{"formula": "bare TiN(100) versus amorphous SiO2 with 4.1 OH per nm²", "case": "initial uptake of tricarbonyl(trimethylenemethane)ruthenium after the inhibitor thiophene (100 Pa; a layer with a one-molecule gap in each cell wherever it stays), precursor at 10 Pa", "xc": "transition-state theory on rev-vdW-DF2//r²SCAN+rVV10 (no better than guessing on published processes)", "remark": "this method missed its lab check on sticking probabilities; first steps on ideal surfaces, not a film's selectivity; one patch of a glass that a learned potential made; the limits are for a further step that takes 1 s or no time; the reference surface relaxed to a lower form; the slab has a lower form; this approach missed its lab check on selectivity", "lower end of the estimated range of log10 of the TiN(100) versus SiO2 uptake-rate ratio at 150 °C": 2.6, "lower end of the estimated range of log10 of the TiN(100) versus SiO2 uptake-rate ratio at 250 °C": -0.4, "lower end of the estimated range of log10 of the TiN(100) versus SiO2 uptake-rate ratio at 350 °C": -2.2, "upper bound of the log10 uptake-rate ratio of TiN(100) to SiO2 at 150 °C": 7.3, "upper bound of the log10 uptake-rate ratio of TiN(100) to SiO2 at 250 °C": 7.9, "upper bound of the log10 uptake-rate ratio of TiN(100) to SiO2 at 350 °C": 8.5}